According to r2SCAN-D4//ωB97X-D3(BJ), the gas-phase dissociative ionization e⁻ + MgEt(NH2) → Mg(NH2) + C2H5⁺ + 2 e⁻ (remark: not checked against measurements) has a 0 K thermochemical limit for the reaction of 10.39 eV.
At the CCSD(T)//ωB97X-D3(BJ) level, the gas-phase ion-pair formation e⁻ + ZrCl(OH) → ZrCl⁺ + OH⁻ + e⁻ (remark: not checked against measurements; a ground state's spin is unsure) shows a 0 K thermochemical limit for the reaction of 10.54 eV.
At the CCSD(T)//ωB97X-D3(BJ) level, the capture of a free electron by vapor-phase ZnCl2(PH3) with dissociation to ZnCl2⁻ + PH3 (remark: not checked against measurements) shows a 0 K thermochemical limit for the reaction of -0.63 eV.
At the CCSD(T)//ωB97X-D3(BJ) level, dissociative electron attachment to gas-phase MoOBr4 yielding MoBr4⁻ + O (remark: not checked against measurements; a large triples correction) shows a 0 K thermochemical limit for the reaction of 1.81 eV.
According to B2GP-PLYP-D3(BJ)//ωB97X-D3(BJ), the gas-phase dissociative electron attachment e⁻ + GaMe(NCO) → GaMe + NCO⁻ (remark: not checked against measurements) has a 0 K thermochemical limit for the reaction of -0.56 eV.
According to CCSD(T)//ωB97X-D3(BJ), the gas-phase dissociative electron attachment e⁻ + Y(OMe) → Y + OCH3⁻ (remark: not checked against measurements; an atom's spin-orbit lowering may be too small) has a 0 K thermochemical limit for the reaction of 3.77 eV.
According to PBE0-D3(BJ)//ωB97X-D3(BJ), electron-impact cracking of PHCl2 gas to PHCl⁺ + Cl + 2e⁻ (remark: not checked against measurements) has a 0 K thermochemical limit for the reaction of 12.51 eV.
According to ωB97M-V//ωB97X-D3(BJ), dissociative electron ionisation of an isolated AlH(OSiH3) molecule giving neutral Al(OSiH3), H⁺ and 2 outgoing electrons (remark: not checked against measurements) has a 0 K thermochemical limit for the reaction of 14.73 eV.